EuCuOSe [P4/nmm], Zr substituting for Eu, 1 in 8 by DFT-PBEsol → substitution energy -1.21 eV
famatinite-type Cu3AsSe4, phosphorus on the copper site (P_Cu) (site 2 of 2), substitution level 1/12 by DFT (LDA) (remark: doubtful: it includes the strain energy of another functional's geometry) → substitution energy 1.40 eV
Al1 As5 Ga6 P2 [Cm], silicon on the phosphorus site (Si_P) (next to 1 Al and 3 Ga), substitution level 1/6 by DFT-r2SCAN → substitution energy 2.00 eV
Al3 Pt1 Y4 [Pmm2], copper on the platinum site (Cu_Pt), substitution level 1/4 by optB88-vdW (remark: doubtful: it includes the strain energy of another functional's geometry) → substitution energy 2.17 eV
CaMo2Ge2C [P4/mmm], B substituting for C, 1 in 4 by DFT-PBEsol → substitution energy -0.03 eV
La2 O6 Pb1 Sn1 [R3], chlorine on the oxygen site (Cl_O) (3-fold site), substitution level 1/24 by vdW-DF-C09 (remark: doubtful: it includes the strain energy of another functional's geometry) → substitution energy 2.75 eV
Ni1 P2 [Pnnm], platinum on the nickel site (Pt_Ni), substitution level 1/8 by DFT-r2SCAN → substitution energy -0.69 eV
Hf1 N6 Nb1 Ti4 [Pm], zirconium on the titanium site (Zr_Ti) (site 4 of 4), substitution level 1/8 by DFT-r2SCAN → substitution energy 0.26 eV
S7 Se1 Sn2 Ta2 [P3m1], antimony on the sulfur site (Sb_S) (site 1 of 7), substitution level 1/28 by DFT-r2SCAN (remark: doubtful: it includes the strain energy of another functional's geometry) → substitution energy 2.29 eV
C1 N7 Nb3 Ti5 [Cm], molybdenum on the niobium site (Mo_Nb) (site 2 of 2), substitution level 1/6 by DFT-r2SCAN → substitution energy 1.54 eV
P1 Sn3 Zr5 [P63/mcm], lead on the tin site (Pb_Sn), substitution level 1/12 by r2SCAN+rVV10 → substitution energy 0.65 eV
rock-salt NbC [Fm-3m], bismuth on the niobium site (Bi_Nb), substitution level 1/16 by DFT-HSE06 → substitution energy 7.82 eV
Ag2 Ge1 Si1 Te4 [Fmm2], gold on the germanium site (Au_Ge), substitution level 1/4 by PBEsol+D3 (remark: doubtful: it includes the strain energy of another functional's geometry) → substitution energy 0.76 eV
rhombohedral LaAlO3, silver on the aluminum site (Ag_Al), substitution level 1/8 by DFT-r2SCAN → substitution energy 10.23 eV
γ-InSe [R3m], Au substituting for In (site 2 of 2), 1 in 14 by DFT (LDA) (remark: doubtful: it includes the strain energy of another functional's geometry) → substitution energy 2.13 eV
Mo2 S3 Te1 [Pmm2], iron on the molybdenum site (Fe_Mo) (site 4 of 4), substitution level 1/8 by rVV10 → substitution energy 2.66 eV